Computed values

Compound	Symmetry	Functional	Maximum eigenvalue of the hole effective-mass tensor [mₑ]	Splitting between the top two valence bands at the VBM [eV]	Minimum splitting between the top two valence bands near the VBM [eV]	Absolute VBM offset between spin channels [eV]
rhombohedral NbGe38Sb7I8	#146	DFT (r2SCAN)	2.16	0.15	0.04	0.00